First-principles data

We ran PET-OMat-S (machine-learned potential) on the Ga_Al defect in Al3NZr5 (space group P63/mcm, hexagonal) (1/12 substitution) and found that its substitution energy is -0.39 eV.